Simulation summary

the study of adsorption in HSE06 (starting from r²SCAN+rVV10's structures) run on RbAuSe3 in C2/c, (010) surface finished: ΔE_H* (HSE06) = 0.68 eV
the study of adsorption in HSE06 (starting from r²SCAN's structures) run on alpha-WSi2, (110) surface finished: ΔE_H* (HSE06) = -0.36 eV, ΔE_Cl* (HSE06) = -1.23 eV, HSE06 adsorption energy of H relative to that of Cl = 0.87 eV
the study of adsorption in HSE06 (starting from r²SCAN's structures) run on Sc2Hf3C2N3 in I4/mmm, (001) surface finished: ΔE_H* (HSE06) = 0.16 eV
the study of adsorption in HSE06 (starting from r²SCAN's structures) run on Ge12Si5 in Fd-3m, (111) surface, slab: large finished: ΔE_H* (HSE06) = -0.31 eV
the study of adsorption in HSE06 (starting from r²SCAN's structures) run on Mg2ZnO3 in Immm, (130) surface finished: ΔE_H* (HSE06) = 1.37 eV
the study of adsorption in HSE06 (starting from r²SCAN's structures) run on CuTaN2 in Pna21, (100) surface, slab: large finished: ΔE_H* (HSE06) = -0.59 eV
the study of adsorption in HSE06 (starting from r²SCAN's structures) run on cobalt nickel silicide Co9Ni2Si26 in P-3m1, (0001) surface finished: ΔE_H* (HSE06) = -0.65 eV, ΔE_S* (HSE06) = -0.24 eV, HSE06 adsorption energy of H relative to that of S = -0.41 eV
the study of adsorption in HSE06 (starting from r²SCAN's structures) run on Hf4C3N in R-3m, (01-18) surface finished: ΔE_H* (HSE06) = -0.35 eV